Simulation summary

With r2SCAN+SOC, we obtain for C14H20O2 in P-1 an energy separation of the spin-split valence bands of 0.00 meV, a coefficient α of the SOC-induced valence-band spin splitting of 0.00 eV Å, a SOC-induced conduction-band spin splitting of 0.00 meV and a spin-splitting coefficient α_CB of 0.00 eV Å.

With r2SCAN+SOC, we obtain for zinc(II) selenide (ZnSe) in P4₂/mnm, no. 136 an energy separation of the spin-split valence bands of 0.00 meV, a coefficient α of the SOC-induced valence-band spin splitting of 0.00 eV Å, a SOC-induced conduction-band spin splitting of 0.00 meV and a spin-splitting coefficient α_CB of 0.00 eV Å.

Calculations on AgInLa₂Se₅ in Pnma, no. 62 with r2SCAN+SOC yield an energy separation of the spin-split valence bands of 0.00 meV, a coefficient α of the SOC-induced valence-band spin splitting of 0.00 eV Å, a SOC-induced conduction-band spin splitting of 0.00 meV and a spin-splitting coefficient α_CB of 0.00 eV Å.

With r2SCAN+SOC, we obtain for Ag₂BaF₆Zn in P2₁/c, no. 14 an energy separation of the spin-split valence bands of 0.00 meV, a coefficient α of the SOC-induced valence-band spin splitting of 0.00 eV Å, a SOC-induced conduction-band spin splitting of 0.00 meV and a spin-splitting coefficient α_CB of 0.00 eV Å.

With r2SCAN+SOC, we obtain for ZnSnP2O7 in P-1 an energy separation of the spin-split valence bands of 0.00 meV, a coefficient α of the SOC-induced valence-band spin splitting of 0.00 eV Å, a SOC-induced conduction-band spin splitting of 0.00 meV and a spin-splitting coefficient α_CB of 0.00 eV Å.

With r2SCAN+SOC, we obtain for tetragonal silver tantalate an energy separation of the spin-split valence bands of 0.00 meV, a coefficient α of the SOC-induced valence-band spin splitting of 0.00 eV Å, a SOC-induced conduction-band spin splitting of 0.00 meV and a spin-splitting coefficient α_CB of 0.00 eV Å.

Calculations on Ac₂O₁₀Ti₃Tl₂ in I4/mmm, no. 139 with r2SCAN+SOC yield an energy separation of the spin-split valence bands of 0.00 meV, a coefficient α of the SOC-induced valence-band spin splitting of 0.00 eV Å, a SOC-induced conduction-band spin splitting of 0.00 meV and a spin-splitting coefficient α_CB of 0.00 eV Å.

Calculations on alpha-thallium tellurite in Pban, no. 50 with r2SCAN+SOC yield an energy separation of the spin-split valence bands of 0.00 meV, a coefficient α of the SOC-induced valence-band spin splitting of 0.00 eV Å, a SOC-induced conduction-band spin splitting of 0.00 meV and a spin-splitting coefficient α_CB of 0.00 eV Å.

With r2SCAN+SOC, we obtain for La₂N₂Se in C2/c, no. 15 an energy separation of the spin-split valence bands of 0.00 meV, a coefficient α of the SOC-induced valence-band spin splitting of 0.00 eV Å, a SOC-induced conduction-band spin splitting of 0.00 meV and a spin-splitting coefficient α_CB of 0.00 eV Å.

With r2SCAN+SOC, we obtain for O₄TeZn in C2/c, no. 15 an energy separation of the spin-split valence bands of 0.00 meV, a coefficient α of the SOC-induced valence-band spin splitting of 0.00 eV Å, a SOC-induced conduction-band spin splitting of 0.00 meV and a spin-splitting coefficient α_CB of 0.00 eV Å.

With r2SCAN+SOC, we obtain for Cl₆CsSbTl₂ in R3, no. 146 an energy separation of the spin-split valence bands of 0.00 meV, a SOC-induced conduction-band spin splitting of 6 meV and a spin-splitting coefficient α_CB of 0.09 eV Å.

With r2SCAN+SOC, we obtain for Cd₃Na₂O₄ in C2/m, no. 12 an energy separation of the spin-split valence bands of 0.00 meV, a coefficient α of the SOC-induced valence-band spin splitting of 0.00 eV Å, a SOC-induced conduction-band spin splitting of 0.00 meV and a spin-splitting coefficient α_CB of 0.00 eV Å.